| Compound | Symmetry | Theory | Remark | Result |
|---|---|---|---|---|
| Sc₂GeSe | Pmmn | r²SCAN | metallic, and in good metals electrons carry most of the heat | Pugh's ratio B/G 1.55; speed of longitudinal sound waves 5.56 km/s; vt 3.27 km/s; mean sound speed 3.63 km/s; Debye temp. 392 K; theoretical minimum κL 0.89 W m⁻¹ K⁻¹ |
| C12H10Cl2NNaO5 | P-1 | HSE | - | computed band gap 2.17 eV |
| BaMg4Ga2 | Cmmm | r²SCAN | - | EFG Vzz (Ba) 5.19 ×10²¹ V/m²; electric field gradient asymmetry η at the barium nucleus 0.03; Ba quadrupolar coupling magnitude 29.6 MHz; highest nuclear quadrupole resonance frequency of barium 14.8 MHz; EFG Vzz (Ga) 3.79 ×10²¹ V/m²; electric field gradient asymmetry η at the gallium nucleus 0.12 |
| SnK₂AsH | P2₁/m | r2SCAN+rVV10 | - | energy separation between the two highest valence bands 0.94 eV |
| PtFe₃Sc₂ | P6₃/mmc | r²SCAN | - | interband part of Im ε(ω) at a photon energy of 3 eV 15; interband part of Im ε(ω) at a photon energy of 5 eV 8.2 |
| HoSe₂ | P4/nmm | r²SCAN | - | average interband ε₂ between 800 and 2500 nm 0.82 |
| Au₂Pd₇Ta₃ | I4/mmm | r²SCAN | - | density of states at the Fermi level 0.42 per eV per atom |
| IrNiYSi₂ | I-4m2 | r²SCAN | - | Drude plasma energy ħΩ_p 3.89 eV; root mean square (RMS) electron velocity on the Fermi surface 5.61 ×10⁵ m/s; ρ0 × λ 19.3 ×10⁻¹⁶ Ω m²; ωp,min 3.49 eV; largest principal value of ωp 4.58 eV; electrical resistivity times electron mean free path (ρ·λ) for transport along the best axis 14.7 ×10⁻¹⁶ Ω m² |